First-principles data

With PBE, we obtain for PbHfO2S [No. 123] (at 5 GPa) a CBM effective mass of 0.18 m₀.
Calculations on TiRuIrAl [No. 99] (+1% [110] uniaxial strain) with r2SCAN yield an E_strained − E_unstrained of 1.318 meV per atom and an axial stress under uniaxial loading (tensile positive) of 3.317 GPa.
Calculations on tin(IV) oxide [No. 136] (in the TiO2 lattice) with GW (G₀W₀@LDA) yield a calculated bandgap of 5.27 eV. Measurements on unstrained SnO2 (P42/mnm) find a band gap of 3.5 eV (approximate).
With PET-OMat-S+D3(BJ) (machine-learned potential), we obtain for K4PbCS [No. 160] an elastic stiffness c11 of 20.70 GPa, an elastic stiffness c12 of 12.52 GPa, an elastic stiffness c13 of 4.86 GPa, an elastic stiffness c33 of 17.68 GPa and an elastic stiffness c44 of -5.82 GPa.
Calculations on GeSb2Se4 [No. 166] (ε_biax = +1.5% in the (0001) plane, all other strains zero) with PBEsol yield an E_strained − E_unstrained of 3.739 meV per atom and an average of the two in-plane principal stresses (tension taken as positive) of 1.594 GPa.
Calculations on AuCuV2Te4 [No. 187] with PET-OMat-S (machine-learned potential) yield an elastic stiffness c44 of 7.77 GPa.
With PBEsol, we obtain for nickel [No. 139] a magnetic moment of 0.57 Bohr magnetons per atom. Experimentally, Ni (fcc, Fm-3m) has a saturation moment per atom of 0.6 μB.
With PET-OMAD-S (machine-learned potential), we obtain for Y2ScInN4 [No. 99] a softest optical mode frequency at q = 0 (negative if unstable) of 83.95 cm⁻¹.
With r2SCAN, we obtain for Cd2SeTe [No. 160] (remark: without LO-TO splitting) a highest-frequency Γ mode without LO–TO splitting of 173 cm⁻¹.
With MACE-MPA-0 (machine-learned potential), we obtain for Ti4IrCu3 [No. 123] an atomic volume of 14.6 Å^3/atom.
With PBEsol, we obtain for MgCdTi4O8 [No. 216] a calculated bandgap of 0.00 eV.
With PBEsol+U, we obtain for monteponite (cadmium monoxide) a largest normal-mode wavenumber at the simulation cell's Brillouin-zone center of 435.7 cm⁻¹.
With PBE, we obtain for InAlZnO4 [No. 160] (under biaxial strain of -1% in the (0001) plane) a hole conductivity effective mass (directional harmonic mean) of 2.191 m₀, an E_strained − E_unstrained of 2.100 meV per atom and an average of the two in-plane principal stresses (tension taken as positive) of -2.757 GPa.
With PBE, we obtain for YSc6InN8 [No. 12] an atomic volume of 12.1 Å^3/atom.
With SevenNet-0 (machine-learned potential), we obtain for CoNi2Si6 [No. 139] an atomic volume of 13.2 Å^3/atom.
With PBEsol, we obtain for InGa3Al2P6 [No. 146] a hole conductivity effective mass (directional harmonic mean) of 0.297 m₀, a Voigt–Reuss–Hill shear modulus of 45.00 GPa, an E_Hill of 114.0 GPa, an elastic stiffness c11 of 146.4 GPa and an elastic stiffness c12 of 54.13 GPa.